crystal  system  method  total spin magnetic moment of the cell [μB]  maximum local spin moment [μB]
MoO3-II  point defect N_O (2-fold site), 8.33% N  DFT-LDA  1  0.645